First-principles data

A C atom (bonded to 3 H and Si; C-Si 1.85 Å) of intact adsorbed trimethyl(pyrrolidino)silane on a-Al2O3 with OH coverage of 7.2 nm⁻² (surface concentration Γ = 0.90 nm⁻²) was studied in r2SCAN on r2SCAN+rVV10 geometries (remark: one small patch, and a learned potential made the glass; the surface is metastable, as it has a lower form; a bond of the surface opens), where its ground-state partial charge on C from Bader analysis equals -0.74 e, its final-state partial charge on C from Bader analysis, including the charge of the core hole equals -1.46 e and its Bader electrons gained by the adsorbate upon core-hole creation (overestimates the charge transfer) equals 0.09.
A Rh atom occupying a Ge lattice site in α-GeTe [R3m] was studied in DD-RSH-CAM (remark: spin-orbit coupling matters here, and is left out; less sure for a partly filled d or f shell; this method missed its lab check), where its trap level Et − Ev (2-/3-) equals 0.23 eV and its trap depth Ec − Et (2-/3-) equals 0.31 eV.
A C atom (in C6H18N3Ti; bonded to 3 H and N; one of 6 alike) of reacted Ti(NMe2)4 (split into C6H18N3Ti (on O and Zn) and C2H6N (on Ga)) on bare amorphous InGaZnO4 (coverage 0.86 per nm²) was studied in r2SCAN ΔSCF on r2SCAN+rVV10 geometries (remark: not checked against measurements; one small patch, and a learned potential made the glass; other products may be lower), where its C 1s CLS vs. C bonded to 3 H and N in gaseous tetrakis(dimethylamido)titanium(IV) equals 0.94 eV, its initial-state part of the C 1s shift (relative to C bonded to 3 H and N in gaseous Ti(NMe2)4) equals 1.97 eV and its final-state (screening) part of the C 1s shift (relative to C bonded to 3 H and N in gaseous Ti(NMe2)4) equals -1.03 eV.
RuO4 adsorbed on a full inhibitor layer of pivalic acid (bound by tBuCOOH + OH* → C5H9O2* + H2O; 0.7 per nm²) on methylated a-SiO2 (SiOCH model) with 2.8 Si-CH3 and 1.4 OH per nm² (slab cell with a surface area of 1.45 nm²) was studied in r2SCAN+rVV10 (remark: not checked against measurements; one patch of a glass that a learned potential made; the slab may have a lower form), where its non-dissociative adsorption energy (negative if bound) equals -0.61 eV.
Within LAK on r2SCAN geometries, an O atom (neighbours Zn at 2.09 Å (which has 4 O), In at 2.10 Å (5 O), In at 2.12 Å (6 O), Zn at 2.16 Å (4 O); 2.45 Å from the defect) at an O vacancy holding one H (charge -1; as H on metal; the missing O was bonded to 1 In and 2 Zn; nearest metals Zn at 1.8 Å, Zn at 2.0 Å, In at 2.2 Å, In at 3.2 Å and Zn at 3.3 Å) in amorphous In-Zn mixed oxide with a molar In-to-Zn ratio of 1:2 (remark: such values missed their lab check; a learned potential made the glass; it may ionize in a larger cell; metals trap two of the electrons, and in HSE06 such forms are almost never as stable as charge +1; the sign means little, as η is near 1) is found to have a ¹⁷O C_Q of -1.38 MHz and a ηQ of 0.99.
Within ωB97M-V//ωB97X-D3(BJ), the gas-phase ion-pair formation e⁻ + iPrCp → C8H10⁺ (SMILES CC(C)C1=CC=C[C]1) (rearranged) + H⁻ + e⁻ (parent molecule: isopropylcyclopentadienyl radical) (remark: not checked against measurements) is found to have a thermochemical threshold at 0 K of 11.29 eV.
A Ga atom (with a share of the trapped electrons; neighbours O at 1.82, 1.89 and 2.00 Å; nearest metal Zn at 2.39 Å; 3.39 Å from the defect) at interstitial H (charge -1; as a hydroxyl; nearest metals Ga at 2.4 Å, Zn at 2.5 Å, Zn at 2.5 Å, Zn at 2.6 Å and Zn at 3.0 Å) in amorphous Ga-Zn mixed oxide with a molar Ga-to-Zn ratio of 1:5 was studied in r2SCAN meta-GGA (remark: such values missed their lab check; a learned potential made the glass; it may ionize in a larger cell; metals trap two of the electrons, and in HSE06 such forms are almost never as stable as charge +1; includes a lasting rearrangement of the glass; the sign means little, as η is near 1), where its ⁷¹Ga NMR quadrupolar coupling parameter C_Q equals 26.2 MHz and its ηQ equals 0.86.
Within rev-vdW-DF2, TaI4 adsorbed on N-terminated ε-TaN(10-11) (remark: some starts fell apart, so it may be short-lived) is found to have a ΔZPVE on adsorption of 0.02 eV, a Bader charge on the adsorbate (net) of -0.55 e, a work function change upon adsorption at one adsorbate per 1.12 nm² of 0.56 eV and a highest-frequency harmonic mode of the adsorbate of 192 1/cm.
the aqueous cleavage of the Ge-S bond of Ge(OH)3-SGeH3 (a cluster model of sulfur-passivated germanium) by F⁻ (3 extra explicit H2O, [etchant] = 1 M, associative pathway) was studied in PBE0-D3(BJ)/SMD//B3LYP-D4 (remark: this method missed its lab check; the change with temperature is unreliable), where its decadic logarithm of the Eyring–Polanyi rate per bond in s⁻¹ at 80 °C with etchant at 1 mol dm⁻³ equals 4.5.
AlClF2(ads) → AlClF(ads) + F(ads) on Al-terminated RuAl(100) was studied in r2SCAN+rVV10//rev-vdW-DF2 (remark: the same calculation in rev-vdW-DF2 missed its lab check), where its activation energy (Ea) relative to the adsorbed reactant state equals 1.36 eV and its ETS − E(gas-phase reactant) equals -1.71 eV.
Within ωB97M-V/SMD//B3LYP-D4 with no outer waters, the aqueous conversion of [Ru(C4H4O6)(H2O)4]⁺ (octahedral, doublet, ligand bound by 1 alcohol O and 1 carboxyl O, protonated at alcohol O and carboxyl O) to [Ru(C4H5O6)(OH)(H2O)4]⁺ (octahedral, doublet, ligand bound by 1 carboxyl O, protonated at alcohol O ×2 and carboxyl O) (balanced by liquid water; ligand, in any protonation state: L-tartrate) (remark: not checked against measurements) is found to have a standard ΔG at 25 °C of 17.0 kJ mol⁻¹.
diffusion of the Si vacancy along the (101) twin boundary in C54 TiSi2 (taking a as the shortest and c as the longest cell axis) was studied in GGA-PBEsol (remark: not checked against measurements), where its migration barrier along [010] equals 1.55 eV, its migration barrier along [-101] equals 0.80 eV, its lowest-direction migration energy relative to bulk equals 0.32 eV and its migration barrier in the easiest direction minus the bulk's, plus the segregation energy equals -1.08 eV.